First-principles data

According to PET-OMAD-S+D3(BJ) (machine-learned potential), 1T-HfSe₂ [P3̄m1, trigonal] (ε_biax = -1.6% in the (0001) plane) has an energy relative to the unstrained structure of 4.519 meV atom⁻¹ and an average in-plane stress (σ_xx + σ_yy)/2 (tensile > 0) of -2.044 GPa.
According to DFT (r2SCAN), Fe [P4₁32, cubic] has a total magnetic moment per atom of 2.59 Bohr magnetons per atom. As measured, Fe (cubic) has a saturation moment per atom of 2.22 μB (low temperature).
According to r2SCAN+D3(BJ), W2Mo2Se3Te5 [Pm] (-1.5% biaxial strain in the (001) plane) has a distance from Mo to its farthest first-shell neighbor of 2.819 Å and a strain component in the direction normal to (001) of 1.604 %.
According to DFT (PBE), In3 P1 Sb2 [I4/mmm, tetragonal] (at p = 1 GPa) has a mean atomic volume of 26.1 Å³/atom.